We ran DFT-r2SCAN on Zn4SSe2Te (space group I-42m, #121) and found that its mean atomic volume is 23.2 A^3/atom.